DFT results

## isolated neutral H–C diatomic system, lowest state found, impact parameter b = 0, vs. E$_{cm}$
scalar-relativistic LDA results
remark: not checked against measurements
apsis of the collision at 1000 eV: 0.0628 Å

## (2×1)-reconstructed Si(100) surface with each dimer atom capped by one H, O atom (in C5H13O2Si; bonded to C and Si; one of 2 alike) of the adsorbed product of the step Si-H* + Si(nPr)(OMe)3 → Si-Si(nPr)(OMe)2* + MeOH, surface coverage 0.85 nm⁻²
r2SCAN ΔSCF on r2SCAN+rVV10 geometries results
remark: its lab check passed, but had no case like this; the product may have lower forms
O 1s core-level binding energy (CLBE, from the surface's pre-adsorption vacuum level, aligned to one measured peak): 536.71 eV

## InGaZnO$_{4}$ in the amorphous phase, Zn atom (bonded to 4 O; 3.58 Å from the defect) at an O vacancy holding one H (charge -1; as H on metal; the missing O was bonded to 1 Ga and 2 Zn; nearest metals Zn at 1.9 Å, Ga at 2.0 Å, Zn at 2.1 Å, Ga at 2.6 Å and Zn at 2.9 Å)
DFT-r2SCAN results
remark: not checked against measurements; a learned potential made the glass; metals trap two of the electrons, and in HSE06 such forms are almost never as stable as charge +1; includes a lasting rearrangement of the glass; without the cell's charged background, about 0.2 eV higher per unit of positive charge; with the core hole its sign may differ
initial-state Zn 1s core-level binding energy shift relative to the Zn average in the defect-free film: 0.35 eV
defect-induced initial-state shift in the Zn 1s binding energy of the same atom: 0.09 eV

## a-SiO$_{2}$ slab with 4.1 surface OH per nm², reaction [C6H4N3]* + HfCl4 → Cl* + [C6H4N3]HfCl3 at a full inhibitor layer of benzotriazole (bound by benzotriazole + OH* → C6H4N3* + H2O; 2.1 per nm²), supercell area 1.45 nm², p$_{gas}$ = 10 Pa
transition-state theory on optB88-vdW//r2SCAN+rVV10 results
remark: not checked against measurements; an unconfirmed saddle; one patch of a glass that a learned potential made; the slab has a lower form; with estimated vibrations
common logarithm of the forward reaction rate coefficient (per second, from the adsorbed state) at 250 °C: -1.9

## wurtzite-type AlN with indium substituted on 4.17% and lanthanum on 4.17% of the cation sites, fully relaxed, single Al$_{44}$In$_{2}$La$_{2}$N$_{48}$ SQS
DFT-PBEsol results
remark: the same calculation in r2SCAN+rVV10 missed its lab check
thickness coupling coefficient kt²: 7.0 %

## gaseous SiMe(NH2), name: amido(methyl)silicon
ωB97M-V without VV10//ωB97X-D3(BJ) results
magnitude of the dipole moment: 1.80 D

## clean W(110) surface, reaction AlEt3 → C6H14Al* + H* (by C-H scission; AlEt3 = triethylaluminium) at a full inhibitor layer of (dimethylamino)trimethylsilane (bound by SiMe3(NMe2) → SiC5H14N* + ½ H2; 2.0 per nm²), supercell area 1.48 nm², p$_{gas}$ = 10 Pa
transition-state theory on r2SCAN+rVV10 results
remark: not checked against measurements; assumes that the H is carried off; from a constrained structure, not a true saddle; the top may be a constrained point on the way into the layer; with estimated vibrations
log10 of net reaction events per site per second at 150 °C, disregarding competing reactions: -4.6
log10 of net reaction events per site per second at 250 °C, disregarding competing reactions: -4.0
log10 of net reaction events per site per second at 350 °C, disregarding competing reactions: -3.6

## free-standing Hf$_{0.5}$Zr$_{0.5}$O$_{2}$ slab (parent phase: antipolar orthorhombic Pbca, orientation: (011), cation layers: 8), indices defined for lattice constants 10.0, 5.2, 5.1 Å, hafnium and zirconium occupying alternate planes, nothing adsorbed
r2SCAN+rVV10 results
remark: not checked against measurements
vertical distance from cation layer 1 to cation layer 2, counted from the face where the vacuum level is higher: 1.625 Å
vertical distance from cation layer 2 to cation layer 3, counted from the face where the vacuum level is higher: 1.888 Å
vertical distance from cation layer 3 to cation layer 4, counted from the face where the vacuum level is higher: 1.815 Å
vertical distance from cation layer 4 to cation layer 5, counted from the face where the vacuum level is higher: 1.826 Å
vertical distance from cation layer 5 to cation layer 6, counted from the face where the vacuum level is higher: 1.811 Å
vertical distance from cation layer 6 to cation layer 7, counted from the face where the vacuum level is higher: 1.882 Å

## CaHg$_{2}$ (P6/mmm, no. 191)
r2SCAN + Boltzmann transport with electron-phonon scattering results
remark: this method missed its lab check
ρ$_{a}$(295 K), phonon-limited: 28.3 μΩ cm
phonon-limited electrical resistivity along c at 295 K: 17.6 μΩ cm
phonon-limited electrical resistivity at 295 K from the direction-averaged conductivity: 23.5 μΩ cm
carrier mean free path of the electrons at 295 K, as the ρλ product over the electron-phonon resistivity: 6.62 nm

## SiCl$_{2}$F_ads → SiCl$_{2}$_ads + F_ads on silicon-terminated TiSi$_{2}$(111) with the C54 structure
optB88-vdW//rev-vdW-DF2 results
remark: the same calculation in rev-vdW-DF2 missed its lab check
forward barrier E$_{a}$,fwd, referenced to the adsorbed reactant: 0.46 eV

## gas-phase reaction Rh(hfac)(chd) + H2 → RhH(chd) + Hhfac, chd: 1,3-cyclohexadiene, hfac: hexafluoroacetylacetonato
ωB97M(2)//PBE0-D3(BJ) results
remark: not checked against measurements; the saddle lies below the separated products; oxidative addition wasn't searched
ΔH^‡ at 298 K for one step, referenced to isolated reactants: 111.7 kJ mol⁻¹

## slab model of the orthorhombic Pca21 HfO$_{2}$ (001) surface (free-standing, 6 cation layers), biaxially strained by -1.5%, positive and negative faces capped with OH⁻ and H⁺ respectively, 1 of each per 25 Å² cell, polar axis [001]
HSE06 on r2SCAN+rVV10 geometries results
remark: not checked against measurements; sensitive to the arrangement of H; the k-mesh can miss a band edge
χ (bulk CBM, P⁺ surface): 1.47 eV
depth of the bulk conduction band minimum below the vacuum level of the negative polar face: 1.76 eV

## bare m-ZrO$_{2}$($\bar{1}$11) surface, surface Zr atom (bonded to 6 O, and to F of the adsorbate; 1.2 Å below the adsorbate-free surface's top heavy atom) beside reacted F2 (split into 2 × F (on Zr)), surface coverage 0.75 nm⁻²
r2SCAN ΔSCF on r2SCAN+rVV10 geometries results
remark: its lab check passed, but had no case like this; other products may be lower; less sure for a transition metal in a compound
E$_{B}$(Zr 3d5/2) − E$_{B}$(substrate Zr 3d5/2): 0.38 eV
Zr 3d5/2 CLS in the initial-state approximation, relative to the substrate peak: 0.24 eV
final-state term of ΔE$_{B}$(Zr 3d5/2) relative to the substrate peak: 0.14 eV

## epitaxial Au strained to the in-plane lattice of Pt(100)
r2SCAN+rVV10 results
remark: this method missed its lab check on wetting; the program warned about an electronic state
layer 3 addition energy per atom, relative to the equilibrium bulk metal: 0.00 eV

## star-C4 adsorbed on Si-terminated Mo3Si(110), star-C4: three bare carbon atoms around a fourth
rev-vdW-DF2 results
remark: the surface itself rearranges
Bader charge on the adsorbate (net): -3.36 e
work function shift on adsorption at 1 adsorbate per 1.35 nm²: 0.26 eV
highest adsorbate normal-mode frequency (harmonic approximation): 1197 cm^-1

## amorphous In-Zn mixed oxide with a molar In-to-Zn ratio of 1:1, O atom (bonded to 1 In and 3 Zn at 1.98 to 2.09 Å), pristine, quenched model 4
HSE06 on r2SCAN geometries results
remark: such values missed their lab check; a learned potential made the glass; the sign means little, as η is near 1
¹⁷O quadrupole coupling C_Q (eQV_zz/h): -3.38 MHz